Calculated properties

crystal	symmetry	system	functional	result	experiment
ZnBe3Te4	P-43m	-	r²SCAN	shear modulus 37 GPa; Young's modulus 90 GPa	-
Zn2GaO2N	Cmc21	-	an optimally tuned hybrid (PBE-based, with a spin-orbit correction)	computed excess of the least direct gap over the band gap, by the optimally tuned hybrid 0.00 eV	-
high-temperature clinoenstatite (MgSiO$_{3}$)	C2/c, #15	-	phonons at Γ and the response to a field (r2SCAN)	static permittivity, as AMSET was given it 6.4; polar phonon's effective energy 82 meV	-
Ti2NbSn	Fm-3m	-	r2SCAN, from the optical spectrum	plasma energy of the free electrons 3.69 eV	-
Er3InN	Pm-3m	-	phonons alone in r2SCAN, at 300 K	mean free path of electrons at 300 K in r2SCAN 9.8 nm	-
ScTiAs	P4/nmm	-	PBEsol	volume 17.3 Å³ per atom	-
V2GeC	P63/mmc	-	r²SCAN	phonon-limited resistivity at 300 K along the best direction in r2SCAN 28.13 μΩ cm; ratio of the highest to the lowest resistivity by direction in r2SCAN 1.10; phonon-limited resistivity at 77 K by Ziman's formula in r2SCAN 2.34 μΩ cm; rise of the phonon-limited resistivity with temperature at 300 K in r2SCAN 0.449 % per K; Drude lifetime of the electrons at 300 K in r2SCAN 9.7 fs; plasma energy in r2SCAN 4.17 eV	-
AlLa$_{3}$O	Pm-3m, #221	-	r²SCAN	formation energy -1.46 eV per atom	-
SnPb$_{3}$Te$_{4}$	R-3m, #166	temperature: 600, bands: hse06, carriers: holes, doping: 19	perturbation theory (r2SCAN)	electronic permittivity, as AMSET was given it 27.7	-
Mg$_{2}$CaP$_{2}$	P-3m1, #164	-	r2SCAN+rVV10	hole mass in the heaviest direction 1.16 mₑ; holes' distance to the next band at their edge 0.15 eV; holes' least distance to the next band, among the states near their edge 0.08 eV; distance from the holes' edge to the other spin's 0.00 eV	-
layered perovskite Nb$_{2}$Sr$_{2}$O$_{7}$	Cmc2$_{1}$, #36	-	r2SCANh	computed band gap 4.05 eV	band gap = 3.9 eV (layered perovskite)
Al$_{4}$V$_{2}$Sc	I4/mmm, #139	-	r²SCAN	volume 16.2 Å³ per atom	-
Ni$_{6}$SbTe$_{2}$	I4mm, #107	-	Meep, on r2SCAN+rVV10	wire-grid extinction ratio at 365 nm 19.8 dB; wire-grid transmittance at 365 nm 65 %	-
Zn$_{2}$BaO$_{3}$	Immm, #71	-	HSE06	computed least direct gap 3.72 eV	-
TiLi$_{2}$SiO$_{5}$	Pnma, #62	-	r²SCAN	shear modulus 68 GPa; Young's modulus 169 GPa	-
KLi3PbO4	P-1	-	HSE06 with spin-orbit coupling	computed band gap 3.01 eV	-